Simulation summary

- otherwise H-covered cubic SiC(001)-2×1 (3C polytype), reaction SiF4(g) → SiF3* + F* (dissociative adsorption) at the two atoms of one dimer (bare Si and bare Si), 1.52 nm² cell: r2SCAN+rVV10 r(Si-Si), bond formed, in the product geometry 2.36 Å, F-Si bond length of the newly formed bond in the product 1.60 Å